Calculated properties

| Crystal | Space group | Case | Method | Result |
|---|---|---|---|---|
| LaZnAl | C2/m | - | GGA-PBEsol | density of states within about 0.4 eV of the Fermi level 0.593 states/eV per atom |
| orthorhombic barium vanadium sulfide | - | (010) slab, film thickness 17.1 Å | GGA-PBEsol | net magnetic moment 0.09 μB/atom |